{"compound": "S diffusion along the coincidence interface of Cu(111) with Al-terminated wurtzite AlN(0001)", "system": "matched at 13:9 surface cells, rotated by 13.9°, AlN strained by -2.2% and -2.2%", "method": "RPBE", "remark": "the same calculation in r2SCAN missed its lab check; an idealized interface", "activation energy including any defect formation (along [-101]) [eV]": 1.57, "activation energy including any defect formation (along [1-21]) [eV]": 1.57, "activation energy in the easiest direction minus the bulk's [eV]": 0.29, "activation energy in the easiest direction minus the bulk's, plus the segregation energy [eV]": -0.93}
{"compound": "clean nickel (111) surface", "system": "reaction H2O → OH* + H* (dissociative adsorption), 0.83 nm² supercell", "method": "r²SCAN+rVV10", "remark": "not checked against measurements", "adsorption energy before reaction (negative if bound) [eV]": -0.59, "reaction energy (from the separated reactants to the product) [eV]": -1.24}
{"compound": "non-crystalline WO₃", "system": "reaction W-O + H2S → W-SH + H-O of one molecule with one W-O bond, in the transition-state structure for one 1.94 Å bond of the attacked WO5 unit, selected for a low-energy TS, the leaving O bridging 2 W at an angle of 105°", "method": "r²SCAN+rVV10", "remark": "a learned potential made the glass; other bonds change too; its cells are open ones, with large voids; the attacked bond doesn't fully break", "Bader charge of the attacked W [e]": 2.93, "Bader charge of the leaving O [e]": -1.14, "Bader charge of the molecule's S [e]": -0.30, "Bader charge of the transferred H [e]": 0.46}
{"compound": "ZrSiO₄", "space_group": "I4₁/amd", "system": "complex formed by O-site F and O-site F (F_O–F_O), charge +1, spin 1/2, about C2 symmetry, nucleus: Si with 4 O at 1.61 to 1.63 Å, 3.6 Å from the atom with the most spin, mean of 2 alike", "method": "DD-PBE0 on HSE06 geometries", "remark": "this charge is never the stable one", "net spin on the atom (in its Voronoi cell) [electrons]": 0.005}
{"compound": "non-crystalline InGaZnO₄", "system": "reaction Ga-O + CH3OH → Ga-OCH3 + H-O of one molecule with one Ga-O bond, one bond selected for low E_TS, r = 1.84 Å, CN(attacked Ga) = 4 O, CN(leaving O) = 3 Ga, θ(Ga–O–Ga) = 114° and 152° relative to the bond", "method": "r²SCAN+rVV10", "remark": "barely checked against measurements; a learned potential made the glass; other bonds change too; probably about 0.2 eV too low, to judge by coupled cluster on molecules; the search is unsure in glasses with a metal; the attacked bond doesn't fully break; a higher saddle may lie on the way", "transition-state energy (relative to the free gas and the empty glass) [eV]": 0.82}
{"compound": "anatase TiO₂", "system": "Ti-site Bi (Bi_Ti), charge -1, atom: O with 2 Ti at 1.91 to 1.95 Å and 1 Bi at 2.30 Å, 2.3 Å from the defect", "method": "HSE06 ΔSCF on r²SCAN geometries", "remark": "such values missed their lab check", "core-level O 1s binding-energy shift (relative to the perfect crystal) [eV]": -0.50}
{"compound": "amorphous Ga-Zn oxide (Ga:Zn = 1:2)", "system": "O atom (bonded to 2 Ga and 1 Zn; 2.52 Å from the defect) at an O vacancy holding two H (charge +2; as one H on metal and a hydroxyl; the missing O was bonded to 2 Ga and 1 Zn; nearest metals Ga at 1.9 Å, Ga at 1.9 Å, Ga at 2.9 Å, Zn at 3.0 Å and Zn at 3.3 Å)", "method": "HSE06 on r²SCAN geometries", "remark": "such values missed their lab check; a learned potential made the glass; the sign means little, as η is near 1", "quadrupole coupling C_Q of ¹⁷O [MHz]": 5.59}
{"compound": "interstitial O near the interface of amorphous Al2O3 on amorphous In3GaZn2O8", "system": "2.5 Å into the amorphous In3GaZn2O8 from interface 2, bonded to 1 Ga + 2 In + 1 Zn at charge +1, bonded to 3 In + 1 Zn at charge -2", "method": "TASK", "remark": "one site in one model; the defect moves or rebonds away from this site; not converged with the cell's size; the same calculation in HSE06 missed its lab check", "effective correlation energy U (charge 0) [eV]": 1.31}